Calculated properties

crystal  symmetry  method  remark  result
As2 P6 Sr5  No. 12  r2SCAN+rVV10  -  highest phonon frequency 461 cm-1; highest longitudinal phonon frequency at gamma 461 cm-1; mean phonon frequency 190 cm-1; Debye temperature of the mean phonon frequency 365 K; widest phonon gap 51 cm-1; zero point energy 35.4 meV/atom
Ge2 Se1 Te1  No. 6  r2SCAN+rVV10  may be too low, without LO-TO splitting  highest phonon frequency 204 cm-1
Cs1 Pt2 Se3  No. 166  r2SCAN+rVV10  -  highest phonon frequency 232 cm-1; highest longitudinal phonon frequency at gamma 232 cm-1; mean phonon frequency 140 cm-1; Debye temperature of the mean phonon frequency 268 K; widest phonon gap 11 cm-1; zero point energy 26.0 meV/atom
Cl3 Nb1 O1  No. 113  r2SCAN+rVV10  -  highest phonon frequency 941 cm-1; highest longitudinal phonon frequency at gamma 869 cm-1; mean phonon frequency 240 cm-1; Debye temperature of the mean phonon frequency 461 K; widest phonon gap 200 cm-1; zero point energy 44.7 meV/atom
Y5Ge4  Cmce  r2SCAN meta-GGA  -  highest phonon frequency 195 cm-1; mean phonon frequency 137 cm-1; Debye temperature of the mean phonon frequency 262 K; widest phonon gap 0 cm-1; zero point energy 25.4 meV/atom; isochoric specific heat at 298 K 0.294 J/(g K)
Ba5 S4 Se1  No. 71  r2SCAN+rVV10  -  highest phonon frequency 251 cm-1; highest longitudinal phonon frequency at gamma 251 cm-1; mean phonon frequency 126 cm-1; Debye temperature of the mean phonon frequency 241 K; widest phonon gap 0 cm-1; zero point energy 23.4 meV/atom
Bi4 Ca1 O13 Si3  No. 173  r2SCAN meta-GGA  -  highest phonon frequency 1022 cm-1; mean phonon frequency 381 cm-1; Debye temperature of the mean phonon frequency 730 K; widest phonon gap 255 cm-1; zero point energy 70.8 meV/atom; isochoric specific heat at 298 K 0.332 J/(g K)
Cr2 Nb1 O9 Sr3  No. 164  r2SCAN+U  has imaginary modes; may be too low, without LO-TO splitting  highest phonon frequency 850 cm-1